La3YZr4O14 (lanthanum yttrium zirconium oxide) (R-3m, No. 166); LAK (remark: doubtful: it includes the strain energy of another functional's geometry); formation energy referenced to the Fd-3m phases of La2Zr2O7 and Y2Zr2O7: 2.549 meV per atom